Computed values

At the r²SCAN level, SrAuGa6 (P4/mmm) shows an Au-site V_zz of 8.41 ×10²¹ V/m² and an electric field gradient asymmetry η at the gold nucleus of 0.00.
At the r²SCAN level, tetragonal FeNiPtCu (I-4m2, no. 119) shows a Pt-site V_zz of 2.96 ×10²¹ V/m² and an electric field gradient asymmetry η at the platinum nucleus of 0.00.